At the optB88-vdW level, a neutral Ti vacancy (next to 8 Al and 4 Ti) in Ti5TaAl6 (space group Cmmm, orthorhombic) (supercell size: 36 atoms) shows a density of electronic states g(E) within roughly 0.4 eV on either side of the Fermi level of 0.805 states/eV per atom.

According to DFT-LDA, Ca2AuZn3 (space group Cm) has a density of electronic states g(E) within roughly 0.4 eV on either side of the Fermi level of 0.551 states/eV per atom.

At the r2SCAN+SOC level, MgHgF2 (space group R-3m, rhombohedral) shows a density of electronic states g(E) within roughly 0.4 eV on either side of the Fermi level of 0.068 states/eV per atom.

At the optPBE-vdW level, Y3Pd3ZnCd2 (space group Amm2) shows a density of electronic states g(E) within roughly 0.4 eV on either side of the Fermi level of 0.673 states/eV per atom.

According to HISS, In substituting for Ge (site 2 of 3) in Sn2Ge3 (space group C2/m) (1 in 18) has a density of electronic states g(E) within roughly 0.4 eV on either side of the Fermi level of 0.126 states/eV per atom.

At the rVV10 level, Sb3AsTe3 (space group C2/m, monoclinic) shows a density of electronic states g(E) within roughly 0.4 eV on either side of the Fermi level of 0.181 states/eV per atom.

At the BEEF-vdW level, UBC (space group Cmcm) shows a density of electronic states g(E) within roughly 0.4 eV on either side of the Fermi level of 1.283 states/eV per atom.

At the DFT-LDA level, Al incorporated on the Si sublattice (site 4 of 5) in GeSi5C6 (space group Cm, monoclinic) (4% Al-doped) shows a density of electronic states g(E) within roughly 0.4 eV on either side of the Fermi level of 0.070 states/eV per atom.

At the r2SCAN+D3(BJ)-ATM level, In incorporated on the Si sublattice in Ca2Pt6Si3 (space group P31m, trigonal) (1 out of 9) shows a density of electronic states g(E) within roughly 0.4 eV on either side of the Fermi level of 0.359 states/eV per atom.

At the hybrid DFT (HSE06) level, Ru incorporated on the Os sublattice in CsCl-type OsSi (1 out of 16) shows a density of electronic states g(E) within roughly 0.4 eV on either side of the Fermi level of 0.104 states/eV per atom.

According to AM05, Mo incorporated on the Ti sublattice in NiAs-type TiSe (1 out of 18) has a density of electronic states g(E) within roughly 0.4 eV on either side of the Fermi level of 0.721 states/eV per atom.

At the AM05 level, In substituting for Si (site 4 of 7) in GeSi7C7Sn (space group P3m1) (1 in 21) shows a density of electronic states g(E) within roughly 0.4 eV on either side of the Fermi level of 0.081 states/eV per atom.

At the r2SCAN+D3(BJ) level, AgSbSe3 (space group C2/m) shows a density of electronic states g(E) within roughly 0.4 eV on either side of the Fermi level of 0.419 states/eV per atom.

According to DFT (r2SCAN), TaFeGe (space group P63mc, hexagonal) has a density of electronic states g(E) within roughly 0.4 eV on either side of the Fermi level of 0.427 states/eV per atom, an electron spin polarization in an energy window around E_F of -35.18 % and a maximum local spin moment of 1.845 μB.

At the optPBE-vdW level, Pb incorporated on the Al sublattice (site 3 of 3) in Au8Al3 (space group R-3c, rhombohedral) (1 out of 12) shows a density of electronic states g(E) within roughly 0.4 eV on either side of the Fermi level of 0.222 states/eV per atom.

At the DFT (PBEsol) level, Pt incorporated on the Rh sublattice in Sc4RhCo2Zn (space group R-3m, rhombohedral) (1 out of 4) shows a density of electronic states g(E) within roughly 0.4 eV on either side of the Fermi level of 0.587 states/eV per atom, an electron spin polarization in an energy window around E_F of 1.70 %, a net magnetic moment of the simulation cell (spin only) of 0.831 μB and a maximum local spin moment of 0.192 μB.

According to DFT-LDA, a neutral In vacancy (site 2 of 2) in YIn3Te4 (space group R-3m) (32-atom cell) has a density of electronic states g(E) within roughly 0.4 eV on either side of the Fermi level of 0.256 states/eV per atom.

At the DFT (PBEsol) level, Ti substituting for Cr (site 1 of 2) in Cr3Se4 (space group P-1) (1 in 12) shows a density of electronic states g(E) within roughly 0.4 eV on either side of the Fermi level of 0.547 states/eV per atom, an electron spin polarization in an energy window around E_F of -10.64 %, a net magnetic moment of the simulation cell (spin only) of 1.643 μB and a maximum local spin moment of 2.761 μB.

According to r2SCAN+SOC, a neutral Pt vacancy (14-fold site) in Sc4Pt3Ag (space group R-3m, rhombohedral) (supercell size: 32 atoms) has a density of electronic states g(E) within roughly 0.4 eV on either side of the Fermi level of 0.603 states/eV per atom.

According to hybrid DFT (HSE06), Co incorporated on the Ru sublattice in RuIr6Ga (space group P4/mmm, tetragonal) (1 out of 4) has a density of electronic states g(E) within roughly 0.4 eV on either side of the Fermi level of 0.522 states/eV per atom, an electron spin polarization in an energy window around E_F of 3.37 %, a net magnetic moment of the simulation cell (spin only) of 2.891 μB and a maximum local spin moment of 2.449 μB.

At the DFT (r2SCAN) level, Sr3Cu2Ga7 (space group C2/m, monoclinic) shows a density of electronic states g(E) within roughly 0.4 eV on either side of the Fermi level of 0.373 states/eV per atom.

At the optB88-vdW level, Ca2Pt4AgGa3 (space group P-4m2) shows a density of electronic states g(E) within roughly 0.4 eV on either side of the Fermi level of 0.369 states/eV per atom.

According to MVS, Ba2CuO3 (space group Immm, orthorhombic) (remark: doubtful: a missing or small moment may come from starting with too little spin, or none) has a density of electronic states g(E) within roughly 0.4 eV on either side of the Fermi level of 0.123 states/eV per atom.

According to DFT (PBEsol), Zn incorporated on the Cu sublattice (site 1 of 4) in Mg3ZrCu8 (space group P3m1, trigonal) (1 out of 24) has a density of electronic states g(E) within roughly 0.4 eV on either side of the Fermi level of 0.420 states/eV per atom.

At the DFT (r2SCAN) level, the neutral C self-interstitial in cubic Ti2C (supercell size: 24 atoms) shows a density of electronic states g(E) within roughly 0.4 eV on either side of the Fermi level of 0.494 states/eV per atom.

According to DFT-LDA, a neutral Si vacancy (site 1 of 2) in RuNi3Si8 (space group Fmmm, orthorhombic) (supercell size: 24 atoms) has a density of electronic states g(E) within roughly 0.4 eV on either side of the Fermi level of 0.317 states/eV per atom.

According to DFT (r2SCAN), Ta3V7Ge6 (space group P-62m, hexagonal) has a density of electronic states g(E) within roughly 0.4 eV on either side of the Fermi level of 0.622 states/eV per atom.

At the r2SCAN-L level, O incorporated on the N sublattice (next to 3 Hf and 3 Sc) in Sc5Hf3N8 (space group R-3m, rhombohedral) (1 out of 16) shows a density of electronic states g(E) within roughly 0.4 eV on either side of the Fermi level of 0.229 states/eV per atom.

At the HISS level, Ca4Ru4BC3 (space group I4mm) shows a density of electronic states g(E) within roughly 0.4 eV on either side of the Fermi level of 0.360 states/eV per atom and a ΔE_mix vs. P4/nmm CaRuB and P4/nmm CaRuC of 0.782 meV per atom.

At the DFT-LDA level, paramontroseite VO2 shows a density of electronic states g(E) within roughly 0.4 eV on either side of the Fermi level of 0.552 states/eV per atom, an electron spin polarization in an energy window around E_F of 78.71 % and a maximum local spin moment of 0.980 μB.

At the r2SCAN+rVV10 level, Ag substituting for Si in Cr3Si (space group Pm-3n) (1 in 8) shows a density of electronic states g(E) within roughly 0.4 eV on either side of the Fermi level of 0.652 states/eV per atom.

According to DFT-LDA, a neutral H interstitial in YbCu4Cd (space group F-43m, cubic) (supercell size: 24 atoms) (remark: doubtful) has a density of electronic states g(E) within roughly 0.4 eV on either side of the Fermi level of 0.434 states/eV per atom.